Simulation summary

## fluorinated β-Ga2O3(010), with 2.9 terminal F and 8.7 bridging F per nm², surface Ga atom (bonded to 2 O and 3 F; 1.2 Å below the surface's top heavy atom; one of 4 alike)
r2SCAN on r2SCAN+rVV10 geometries results
remark: the surface is metastable, as it has a lower form
Bader charge of Ga (ground state): 2.06 e
Bader charge of Ga (with the core hole, counting its charge): 2.46 e

## zinc-blende GaAs (F-43m), carbon substituting for arsenic, charge -1, atom: Ga with 1 C at 2.05 Å and 3 As at 2.52 Å, 2.0 Å from the defect
DFT-r2SCAN results
Bader charge of Ga (ground state): 0.82 e
change in the Bader charge of Ga (from the perfect crystal): 0.15 e

## clean amorphous InGaZnO4 surface, surface Ga atom (bonded to 3 O, and to Cl of the adsorbate; 1.1 Å below the adsorbate-free surface's top heavy atom) beside reacted SiHCl3 (split into Cl2HSi (on O and Zn) and Cl (on Ga)), adsorption density 0.86 nm⁻²
r2SCAN on r2SCAN+rVV10 geometries results
remark: one small patch, and a learned potential made the glass; other products may be lower
Bader charge of Ga (ground state): 1.83 e
Bader charge of Ga (with the core hole, counting its charge): 2.20 e

## GaN(0001) with 3/4 ML of F (1 ML = one per top-layer Ga atom), surface Ga atom (bonded to F and 3 N; 1.7 Å below the surface's top heavy atom; one of 3 alike)
r2SCAN on r2SCAN+rVV10 geometries results
remark: the slab has an unscreened polarization field
Bader charge of Ga (ground state): 1.73 e
Bader charge of Ga (with the core hole, counting its charge): 2.07 e